crystal, symmetry, functional, remark, ΔE relative to the R3m ordered structure (33% unlike pairs) [meV atom⁻¹]
KBiSTe, Cm, WC, doubtful: it includes the strain energy of another functional's geometry, 99.61